Calculated properties

Task: estimate the r2SCAN+rVV10 with HSE06 band edges result for a SrTiO₃(110) (Pm3̄m)/LaScO₃(100) (Pnma) junction.
Answer: valence band offset (film relative to the substrate) 0.240 eV and conduction band offset (film relative to the substrate) -2.26 eV